Computed values

C14H16N2O6S2 (P21/c) by r²SCAN+rVV10 → nearest-neighbour H–N distance 1.04 Å, nearest-neighbour C–H distance 1.08 Å, nearest-neighbour C–O distance 1.21 Å, nearest-neighbour spacing d(C–C) 1.39 Å, nearest-neighbour O–S distance 1.52 Å
Tl3CeY2S6 (C2/m) by r²SCAN+rVV10 → formation energy per atom -1.71 eV/atom
AlCrRuV (F-43m, no. 216) by r²SCAN → d ln M/d ln V 1.55, incompressibility K 184 GPa
TiYZn2 (P4/mmm, no. 123) by r²SCAN → Vzz at the Y nucleus -5.48 ×10²¹ V/m², Y-site field-gradient asymmetry parameter 0.27, Vzz at the Ti nucleus -1.18 ×10²¹ V/m², Ti-site field-gradient asymmetry parameter 0.72, Ti quadrupolar coupling constant CQ (absolute value) 7.04 MHz, highest-frequency Ti NQR line 1.43 MHz